Computed values

| Formula | System | Theory | Remark | Isotropic C$\bar{1}$3 hyperfine parameter of the atom with the largest spin population, charge -1 [MHz] |
|---|---|---|---|---|
| near-interface oxygen interstitial in SiO$_2$/4H-SiC(11$\bar{2}$0) | within amorphous SiO$_2$, 1.0 Å off interface 2, attached to 2 Si in charge state q = +2, to 2 Si in charge state q = -2 | hybrid DFT (HSE06) | one site in one model; its rebonding leaves an atom further out short of a bond; this method missed its lab check | 94.5 |